DFT results

crystal  space group  system  theory  remark  result
HfZrMo2Si2  Cm  -  r2SCAN+SOC  -  electronic DOS in a window of about ±0.2 eV centered on the Fermi energy 0.534 states/eV per atom
In4AlGaN6  Pm  -  PET-OMat-S (machine-learned potential)  -  average volume per atom 14.3 A^3/atom
CTiV  P3m1  superlattice with a 1 + 1 repeat  HSE  -  electronic DOS in a window of about ±0.4 eV centered on the Fermi energy 0.646 states/eV per atom
CsScGeBr6  P312  at 4 GPa  HSE  -  calculated min. direct gap 3.289 eV
elpasolite cesium sodium iron chloride  -  +2.25% [001]/[110] shear strain  GGA-PBEsol  -  magnetic moment 0.50 μ_B/atom
Hg4S2SeTe  R3m  -  PET-MAD-S 1.6 (machine-learned potential)  -  lowest zone-centre optic mode frequency (negative when imaginary) 17.36 cm⁻¹
K2Na2PbO4  C2/m  -  SevenNet-l3i5+D3(BJ) (machine-learned potential)  -  average volume per atom 17.0 A^3/atom
SrLaIr  P3m1  -  vdW-DF-C09  doubtful  average Fermi velocity 3.332 10⁵ m/s
Mo4SiGe  I422  -  SCAN  -  electronic DOS in a window of about ±0.4 eV centered on the Fermi energy 0.743 states/eV per atom
MgAg2SnSe4  I-42m  +1% biaxial strain in the (100) plane, other dimensions held  GGA-PBEsol  without LO-TO splitting  maximum zone-center phonon frequency (no LO-TO splitting) 266 cm⁻¹
Zn2Al7  P-31m  -  GGA-PBEsol  doubtful  ab-plane electron-phonon resistivity at 300 K 3.887 μΩ cm; electron-phonon coupling constant λ 0.468
silver(II) fluoride (AgF2)  P2_1/c  +0.5% isotropic strain within the (001) plane  AM05  -  electronic DOS in a window of about ±0.2 eV centered on the Fermi energy 0.445 states/eV per atom
Ba3As2P4N8O6  P-1  -1.2% uniaxial strain parallel to [001]  r2SCAN+SOC  -  E(ε) − E(0) 1.008 meV atom⁻¹; tension-positive uniaxial stress -1.951 GPa
TiRhCu  I4mm  -  GGA-PBEsol  without LO-TO splitting  maximum zone-center phonon frequency (no LO-TO splitting) 256 cm⁻¹
Ti2NbAl5  Pmm2  -  MS-B86bl  -  E_f -0.40 eV/atom
SnCdTe2  P3m1  -1.5% isotropic strain within the (0001) plane  HSE  -  calculated min. direct gap 0.471 eV
Zr2GaBi3  P-4m2  -  HSE  -  lowest zone-centre optic mode frequency (negative when imaginary) 64.31 cm⁻¹
Rb6Te2SeS  P3  -  r²SCAN  without LO-TO splitting  maximum zone-center phonon frequency (no LO-TO splitting) 361 cm⁻¹
Si2C  I-4m2  -  r²SCAN  -  electronic DOS in a window of about ±0.2 eV centered on the Fermi energy 0.112 states/eV per atom
NiZrF6  R-3  -  GGA-PBEsol  -  Voigt–Reuss–Hill shear modulus 18.11 GPa; E_VRH 30.66 GPa; stiffness matrix element C11 34.14 GPa; stiffness matrix element C12 -24.17 GPa; stiffness matrix element C13 4.92 GPa; stiffness matrix element C33 56.28 GPa
LaAlTe2  Pm  -1.2% uniaxial strain parallel to [001]  LDA  -  average volume per atom 27.8 A^3/atom
Hf4S5Te3  Pm  uniaxial ε_[100] = +1.6%, ε_⊥ = 0  rVV10  -  lowest zone-centre optic mode frequency (negative when imaginary) 17.18 cm⁻¹
CaCuAl  P-62m  -  SCAN  -  calculated electronic band gap 0.00 eV
HgPb3Se3Te  R3m  at 4 GPa  r²SCAN  -  average volume per atom 26.2 A^3/atom